Computed values

DFT (r2SCAN) run on Ta2O5 (tantalum(V) oxide) (Cm, no. 8) finished: mean nearest-neighbour (NN) distance of tantalum for a coordination number of 5 = 1.976 Å
DFT (PBEsol) run on Al2TaNbO8 (Cm, no. 8) finished: mean nearest-neighbour (NN) distance of tantalum for a coordination number of 5 = 1.949 Å, mean nearest-neighbour (NN) distance of niobium for a coordination number of 5 = 1.938 Å
DFT (PBE) run on TaNb3O10 (Pm, no. 6) finished: mean nearest-neighbour (NN) distance of tantalum for a coordination number of 5 = 1.938 Å, mean nearest-neighbour (NN) distance of niobium for a coordination number of 5 = 1.939 Å